First-principles data

r2SCAN-D4/SMD//B3LYP-D4 with 12 explicit outer waters gives Cu(H2O)4+ + C6H5N3 = Cu(C6H5N3)(H2O)2+ + 2 H2O (in water) (ligand, in any protonation state: benzotriazole) (remark: the same calculation in ωB97M-V/SMD missed its lab check; the method's mean absolute error on like measurements is 1.9 log units) a log10 of the association constant at 25 °C of 5.9.

ωB97M-V/SMD//B3LYP-D4 with 12 explicit outer waters plus a DLPNO-CCSD(T) correction found without them gives the reaction [Zn(H2O)6]²⁺ + C2H3O3⁻ ⇌ [Zn(C2H3O3)(H2O)4]⁺ + 2 H2O in aqueous solution (ligand, in any protonation state: glycolate) (remark: the same calculation in ωB97M-V/SMD missed its lab check; the method's mean absolute error on like measurements is 2.3 log units) a log10 of the association constant at 25 °C of 7.2.

ωB97M-V/SMD//B3LYP-D4 with no outer waters gives [Al(H2O)6]³⁺(aq) + C2O4²⁻(aq) ⇌ [Al(C2O4)(H2O)4]⁺(aq) + 2 H2O (ligand, in any protonation state: oxalate) (remark: this method missed its lab check; the method's mean absolute error on like measurements is 8.1 log units) a log10 of the association constant at 25 °C of 23.8 and a standard molar Gibbs energy of reaction at 25 °C of -135.8 kJ/mol.

PBE0-D3(BJ)/SMD//B3LYP-D4 with no outer waters predicts that the formation of the neutral aqueous complex [ZnF2(H2O)4] from [ZnF(H2O)5]⁺ and F⁻ with release of H2O (remark: the same calculation in ωB97M-V/SMD missed its lab check; the method's mean absolute error on like measurements is 8.8 log units) has a log10 of the association constant at 25 °C of 11.2.

ωB97M-V/SMD//B3LYP-D4 with no outer waters gives the substitution of C3H6NO2⁻ for H2O in aqueous [Fe(H2O)6]³⁺ to form [Fe(C3H7NO2)(OH)(H2O)4]²⁺ (ligand, in any protonation state: L-alaninate) (remark: this method missed its lab check; the method's mean absolute error on like measurements is 8.1 log units) a log10 of the association constant at 25 °C of 23.6 and a standard molar Gibbs energy of reaction at 25 °C of -134.5 kJ/mol.

ωB97M-V/SMD//B3LYP-D4 with no outer waters gives [La(H2O)9]3+ + C5H7O2- = [La(C5H7O2)(H2O)7]2+ + 2 H2O (aqueous) (ligand, in any protonation state: acetylacetonate) (remark: this method missed its lab check; the method's mean absolute error on like measurements is 8.1 log units) a log10 of the association constant at 25 °C of 11.9 and a standard molar Gibbs energy of reaction at 25 °C of -67.9 kJ/mol.

ωB97M-V/SMD//B3LYP-D4 with 12 explicit outer waters predicts that the aqueous equilibrium [Ga(H2O)6]³⁺ + C3H2O4²⁻ ⇌ [Ga(C3H2O4)(H2O)4]⁺ + 2 H2O (ligand, in any protonation state: malonate) (remark: this method missed its lab check; the method's mean absolute error on like measurements is 1.8 log units) has a log10 of the association constant at 25 °C of 10.8 and a standard molar Gibbs energy of reaction at 25 °C of -61.6 kJ/mol.

r2SCAN-D4/SMD//B3LYP-D4 with 12 explicit outer waters predicts that the substitution equilibrium [Ga(H2O)6]³⁺ + F⁻ ⇄ [GaF(H2O)5]²⁺ + H2O in aqueous medium (remark: the same calculation in ωB97M-V/SMD missed its lab check; the method's mean absolute error on like measurements is 1.9 log units) has a log10 of the association constant at 25 °C of 6.7.